Simulation summary

With BEEF-vdW on rescaled rev-vdW-DF2 geometries, we obtain for the Si-terminated CoSi2(111) slab with B substituted at one Si site 4.5 Å below the surface (remark: the same calculation in rev-vdW-DF2 missed its lab check on pure metals; the thin clean slab is slightly more stable with its upper planes slid; a whole plane shifted sideways, so it may depend on the slab's size; reference state: a whole plane shifted sideways, so it may depend on the slab's size) an impurity segregation energy, E(this site) − E(same site type 6.1 Å deep) of -0.06 eV.

Calculations on B at the Σ5 (210)[001] symmetric tilt grain boundary in fcc Ir (interstitial, 6.05 solute atoms per nm²) with PBEsol + Landauer transport (remark: the same calculation in r2SCAN missed its lab check on pure metals' clean boundaries; the solute changed the boundary's structure; may not be converged) yield an impurity-induced excess boundary resistance (resistance × area) of 0.471 fΩ m², a specific resistance (resistance × area) of 0.918 fΩ m², a mean electron reflectivity of 65.5 % and a G/A (Landauer) of 0.7129 ×10¹⁵ S/m².

With rev-vdW-DF2//r2SCAN+rVV10, we obtain for the reaction HI(g) → I(surface) + 1/2 H2(g) on Al(110) + 8.9 I/nm² (adsorbed on the bare surface) (in-plane supercell area: 0.90 nm2) (remark: r2SCAN+rVV10 missed its lab check; a rebuilt layer, which a real surface needn't reach) an integral reaction energy at this coverage, averaged from zero coverage of -1.40 eV.

Calculations on w-BN with a 180° domain wall on (11-20) (a-plane (armchair) inversion domain boundary, +2% basal-plane biaxial strain) with GGA-PBEsol (remark: not checked against measurements) yield a domain wall energy of 854.9 mJ/m² and a domain-to-domain polarization change, ΔP of 413.5 μC/cm2.